First-principles data

At the LDA+SOC level, rutile VO2 shows a magnetic moment per atom of 0.30 μB/atom. At the MACE-MPA-0 (machine-learned potential) level, Sn2Ge2SSe3 (I4/mmm, tetragonal) (external pressure of 1 GPa) shows a volume of 24.2 Å³/atom. According to HSE06, RbCdCl2Br (P4/mmm, tetragonal) ([001] axis strained uniaxially by +2%) has an effective mass of electrons of 0.24 m₀. At the HSE06 level, Mo3Ir2Ni (P-6m2, hexagonal) shows a volume of 14.1 Å³/atom. At the PBEsol level, KFeSe2 (C2/c, monoclinic) (remark: doubtful: the gap is so narrow that the bands may be inverted) shows a hole effective mass mh* harmonically averaged over directions of 0.948 m₀. According to HSE06, tetragonal CsPbBr3 ([001] axis strained by -3%, remaining dimensions unchanged) (remark: doubtful: the result may have an error that comes from the set-up or the analysis) has an effective mass of electrons of 0.26 m₀. At the r2SCAN level, Cd2Mg3S3Se2 (Imm2, orthorhombic) (-0.8% isotropic strain within the (010) plane) shows a volume of 24.8 Å³/atom. At the r2SCAN level, Hg2Cd2S2TeSe (P1, triclinic) shows an energy relative to the R3m ordering of -8.108 meV/atom. According to SevenNet-l3i5 (machine-learned potential), IrAgCoCu (P3m1, trigonal) has a C44 of 43.18 GPa, a Poisson's ratio from the Hill-averaged bulk and shear moduli of 0.342, a polycrystalline longitudinal elastic wave velocity vl of 4.528 km/s, an aggregate shear-wave velocity VS of 2.221 km/s and an elastic-constant Debye temperature TD of 308.4 K. At the HSE06+D3(BJ) level, In3Te4 (R-3m, rhombohedral) (+6.75% [11-20]/[0001] shear strain) shows an electronic density of states near the Fermi level (within about 0.2 eV) of 0.189 states/eV per atom, an elastic strain energy of 8.078 meV/atom and a shear stress component of 1.254 GPa. According to r²SCAN+rVV10, C6H18Cr2N12 (R-3, rhombohedral) ([1-100] axis strained uniaxially by -1.6%) has a largest local magnetic moment (spin contribution) of 2.696 Bohr magnetons, an elastic strain energy of 0.163 meV/atom and a uniaxial stress (tension positive) of -0.324 GPa. According to PET-OMat-S (machine-learned potential), TaP (Fm-3m, cubic) has a volume of 16.2 Å³/atom. At the PET-OMat-S+D3(BJ) (machine-learned potential) level, SrO (P63/mmc, hexagonal) (+2% biaxial (11-20) strain at constant perpendicular cell length) shows an elastic strain energy of 9.216 meV/atom and an average in-plane normal stress (+ tensile, − compressive) of 4.049 GPa. At the PET-MAD-S 1.6 (machine-learned potential) level, LaSr3Pd (I4mm, tetragonal) shows a Hill-averaged shear modulus GH of 10.38 GPa, a VRH-averaged elastic modulus E of 26.27 GPa, a C11 of 40.69 GPa, a C12 of 8.53 GPa, a C13 of 10.66 GPa and a C33 of 28.32 GPa. At the PET-OMat-S (machine-learned potential) level, PAsTe3 (P21/m, monoclinic) shows a volume of 29.3 Å³/atom. At the MACE-MPA-0 (machine-learned potential) level, CoNi2Pd (P4/mmm, tetragonal) (+2% biaxial (001) strain at constant perpendicular cell length) shows an elastic strain energy of 12.23 meV/atom and an average in-plane normal stress (+ tensile, − compressive) of 7.529 GPa. According to SevenNet-l3i5 (machine-learned potential), Hf3MoSe6 (R-3) has a C44 of 55.53 GPa, a Poisson's ratio from the Hill-averaged bulk and shear moduli of 0.272, a polycrystalline longitudinal elastic wave velocity vl of 3.826 km/s, an aggregate shear-wave velocity VS of 2.143 km/s and an elastic-constant Debye temperature TD of 252.8 K. According to HSE06+D3, C6F4I2 (P21/c, monoclinic) (external pressure of 2 GPa) has a calculated band gap Eg of 4.03 eV. At the PBEsol level, CuPS3 (C2/m) (C2/m order with 57% unlike pairs) shows a cell length a of 10.39 angstrom, a b of 6.355 angstrom, a c-axis length of 7.618 angstrom, a mass density of 3.113 g/cm3 and a mean NN distance of 2.102 angstrom. At the r2SCAN level, Sn4P5N3 (R3, rhombohedral) shows a cell length a of 8.384 angstrom, a c-axis length of 10.05 angstrom, a mass density of 5.470 g/cm3 and a mean NN distance of 2.002 angstrom. According to rev-vdW-DF2, WSSe (Pm, monoclinic) ([001] axis strained uniaxially by +1.5%) has a volume of 19.6 Å³/atom. At the PBEsol level, BaSrSc2F10 (C2, monoclinic) shows a formation enthalpy of -3.92 eV per atom. According to r²SCAN+D4, CClN (R3m, rhombohedral) has an effective mass of electrons of 1.05 m₀. At the PBEsol level, Rb2MoBr5I (I4mm, tetragonal) shows a volume of 32.8 Å³/atom.